Simulation summary

DFT (PBEsol) run on Au₆Sn₂Bi₃Sb (space group Amm2, no. 38) finished: average volume per atom = 23.8 Å3/atom
r²SCAN+SOC run on In₂Zr₂Se₃S₃ (space group Pm, no. 6) finished: average volume per atom = 24.6 Å3/atom
hybrid DFT (HSE06) run on Cs₂PbF₂Br₄ (space group C2/m, no. 12) finished: average volume per atom = 36.2 Å3/atom
DFT (PBEsol) run on Sr₅Ga₅Sn (space group P6̄m2, no. 187) finished: average volume per atom = 26.7 Å3/atom
DFT (PBEsol) run on RuW₃Ni₂Co₂Al₈ (space group Fmmm, no. 69) finished: average volume per atom = 13.1 Å3/atom
DFT (r2SCAN) run on TaNbRu₂Cu₄ (space group Pmm2, no. 25), +1% uniaxial strain along [001] finished: average volume per atom = 13.7 Å3/atom
PET-OMat-S (machine-learned potential) run on dicobalt germanide (Co₂Ge) (space group Pnma, no. 62), -0.8% uniaxial strain along [010] finished: average volume per atom = 11.6 Å3/atom
DFT (PBEsol) run on SrCu₂O₃ (space group Pmmn, no. 59), -2% uniaxial strain along [001] finished: average volume per atom = 12.9 Å3/atom
rVV10 run on NdOI (space group P4/nmm) finished: average volume per atom = 25.4 Å3/atom
DFT (PBEsol) run on BaSr₃O₃ (space group Imm2, no. 44), -0.5% biaxial strain in the (001) plane finished: average volume per atom = 26.9 Å3/atom
DFT (r2SCAN) run on MgMnTeO₆ (space group P312, no. 149), at 4 GPa (remark: not the ground state) finished: average volume per atom = 10.4 Å3/atom
DFT (r2SCAN) run on SnWO₅ (space group C2, no. 5), +2% uniaxial strain along [010] finished: average volume per atom = 12.0 Å3/atom
rev-vdW-DF2 run on Ta2ReS4Se2 (space group P3m1) finished: average volume per atom = 20.0 Å3/atom
DFT (PBEsol) run on YMnRh₂ (space group P4/mmm, no. 123) finished: average volume per atom = 16.3 Å3/atom
optB88-vdW run on Cu₂GaAlO₄ (space group P3̄m1, no. 164), +0.8% biaxial strain in the (0001) plane finished: average volume per atom = 10.8 Å3/atom
MACE-MPA-0 (machine-learned potential) run on WPd₆Ga (space group P4/mmm, no. 123), -2% biaxial strain in the (100) plane finished: average volume per atom = 14.9 Å3/atom